Computed values

formula & space group & system & functional & remark & result & observed \\
\hline
GaSiO3 & P1 & wavelength: 248 & HSE06 with independent particles & - & electronic dielectric constant ε$_∞$ (HSE06, IPA) 2.87; constringence from HSE06 hybrid-functional bands 33.9 & - \\
tetragonal Gd$_2$Mo$_3$O$_{12}$ & - & - & r²SCAN & - & theoretical density 4.47 g/cc; energy above the convex hull of competing phases 10 meV/atom; crystal binding energy relative to isolated atoms 6.16 eV atom⁻¹ & Gd2Mo3O12 (phase not stated): density 4.58 g/cm³ (single crystal) \\
TbCrTeO$_6$ & No. 163 & gap: HSE06, wavelength: 193, thickness: 500 & r2SCAN+U & 4f levels left out & calculated Kane energy at the minimum direct band gap 0.01 eV & - \\
Ba3ZnO4 & Pnma & - & r2SCANh & - & calculated E$_g$^dir 4.28 eV; calculated SOC-corrected band gap 4.27 eV; theoretical density 6.34 g/cc; energy above the convex hull of competing phases 89 meV/atom & - \\
chalcopyrite CuGaS$_2$ & - & - & the RPA on the bulk modulus (on r2SCAN's orbitals) & - & B$_0$ (RPA) 81 GPa & bulk modulus 94 GPa (chalcopyrite) \\
SrAl$_{12}$O$_{19}$ & No. 194 & - & G₀W₀@r2SCAN, before the exciton & - & calculated E$_g$ (G0W0, no excitonic correction) 8.00 eV & - \\
ZnSc2O4 & Fd-3m & - & ensemble Monte Carlo (on r2SCAN's valleys corrected by HSE06) & - & transient electron drift velocity averaged over the initial 50 nm at 300 kV/cm 1.30 10⁷ cm/s; v$_{drift}$ (electrons, F = 300 kV/cm) 1.34 10⁷ cm/s & - \\
orthorhombic ZnSnN$_2$ & No. 33 & - & evGW0 from r2SCAN & - & smallest direct gap from eigenvalue self-consistent GW0 1.39 eV & - \\
AlB2-type YB$_2$ & - & - & r²SCAN & - & lowest principal plasma energy 4.80 eV; median-to-maximum ratio of the plasma frequencies along the three principal axes 1; solar absorptivity of a planar surface 54 %; visible light transmission (VLT) at 10 nm film thickness 48 %; plasmonic quality factor −ε$_1$/ε$_2$ at 250 nm 0.00; reflectance (250 nm) 35 % & - \\
VFe$_4$Co & No. 156 & - & phonons alone in PBEsol, with the spins held in order, at 300 K & - & phonon contribution to the electrical resistivity at room temperature 28.71 micro-ohm cm; phonon-limited electron mean free path at room temperature 3.8 nm & - \\
MgCd$_2$ZnO$_4$ & No. 74 & - & r²SCAN & - & a-axis lattice thermal conductivity at room temperature (r2SCAN, phonon BTE) 5.26 W/m·K; BTE-calculated b-direction phonon thermal conductivity κ$_{ph}$ at room temperature in r2SCAN 5.00 W/m·K; lattice thermal conductivity along the c axis at room temperature (BTE, r2SCAN) 4.76 W/m·K; r2SCAN BTE mean free path Λ$_{50}$ at 50% thermal conductivity accumulation at room temperature 41.1 nm; isotropic average of the lattice thermal conductivity tensor at room temperature without isotopic disorder (phonon Boltzmann equation, r2SCAN meta-GGA) 5.04 W/m·K; r2SCAN BTE 4ph share of heat-carrying phonon scattering at room temperature 11.1 % & - \\
Cu2ZnSiTe2S2 & C2 & - & r²SCAN & - & ion-clamped dielectric constant (r²SCAN) 8.79 & - \\
SrCu$_2$S$_2$ & No. 141 & - & r²SCAN & - & net magnetization 0.00 μ_B/atom & - \\
MnAl$_2$Si & No. 194 & - & r²SCAN & - & formation energy from the elements -0.19 eV atom⁻¹ & - \\
ScZr$_2$In & No. 139 & - & PBEsol & - & theoretical density 6.57 g/cc; energy above the convex hull of competing phases 24 meV/atom; DOS at the Fermi level 1.21 per eV per atom & - \\
AgP$_2$ & No. 14 & - & r²SCAN & - & formation energy from the elements -0.05 eV atom⁻¹ & formation enthalpy -10.7 kcal/mol (298 K) \\
LuVO$_3$ & No. 62 & - & r2SCANh & - & average volume per atom 10.9 A^3/atom & - \\
Nd5AsTe4 & I4/mmm & - & r2SCAN+rVV10 & - & bulk modulus B 65 GPa & - \\
Cu$_2$MgSnSe$_4$ (1 2 3) surface & No. 82 & - & r²SCAN & may be polar & surface energy γ 0.49 J/m^2 & - \\
Ca$_4$Cu & No. 12 & - & r²SCAN & - & theoretical density 2.08 g/cc; energy above the convex hull of competing phases 0 meV/atom; crystal binding energy relative to isolated atoms 2.50 eV atom⁻¹; DOS at the Fermi level 0.97 per eV per atom & - \\
HfSiAs & No. 129 & - & r2SCAN+rVV10 & - & theoretical density 8.89 g/cc; energy above the convex hull of competing phases 5 meV/atom; crystal binding energy relative to isolated atoms 5.63 eV atom⁻¹; DOS at the Fermi level 0.30 per eV per atom & - \\
Li$_2$BaPb$_3$ (10-10) surface & No. 191 & - & PBEsol & - & surface energy γ 0.50 J/m^2 & - \\
Hf3CoGe3 & C2/m & - & r2SCAN, with independent particles & - & thin-film extinction coefficient (k) at λ = 365 nm 2.35; 365 nm refractive index (RI) of the film 3.02 & - \\
Cu$_2$CdSiTe$_3$S & No. 8 & - & r2SCANh & - & calculated E$_g$^dir 1.34 eV; calculated SOC-corrected band gap 1.25 eV; theoretical density 5.56 g/cc; energy above the convex hull of competing phases 34 meV/atom & - \\
Bi$_2$Ge$_2$Se$_5$ (0001) surface & No. 164 & - & r2SCAN+rVV10 & - & valence band maximum below the vacuum level 5.62 eV & - \\
beta-VTeO$_4$ & No. 14 & - & derived from Berry phases for the Born charges (r2SCAN+U) & - & maximum principal value of the vanadium Born effective charge tensor 4.38 e & - \\
Zr$_6$MnBi$_2$ & No. 189 & - & r²SCAN & - & net magnetization 0.00 μ_B/atom & - \\
Zr$_5$C$_4$O & No. 166 & - & r²SCAN & - & phonon contribution to the resistivity at room temperature along the best-conducting axis 43.02 micro-ohm cm & - \\
Mg$_3$Bi$_2$O & No. 63 & - & r2SCAN+rVV10 & - & calculated E$_{gap}$ 0.00 eV & - \\
CaY$_2$O$_2$ & No. 139 & - & r2SCAN+rVV10 & - & bulk modulus B 44 GPa & - \\
Y4PtCu3 & Pmm2 & - & r²SCAN & - & formation energy from the elements -0.54 eV atom⁻¹ & - \\
ScTi$_2$Al$_5$ (1 0 1) surface & No. 139 & - & r²SCAN & - & work function Φ 4.17 eV & - \\